Simulation summary

Formula, Space group, System, Method, Result
monoclinic BiSnAu₂In, "C2/m, #12", "(0 1 0)-oriented surface, 6.7 Å slab", GGA-PBEsol, avg. NN distance rNN 2.765 Å; vertical distance between the film's topmost and bottommost nuclei 4.710 Å; smallest interatomic separation 2.700 Å
Ga3BN3P, P3m1, "(11-20) surface, 4.8 Å film", r2SCAN+rVV10, conduction band minimum below the vacuum level 4.20 eV
Ag2Cu2In, R-3m, -, GGA-PBEsol, softest optical mode frequency at q = 0 (negative if unstable) 43.71 cm⁻¹
NbAuAl, P63/mmc, -, MVS, electronic density of states near the Fermi level (within about 0.2 eV) 0.614 states/eV per atom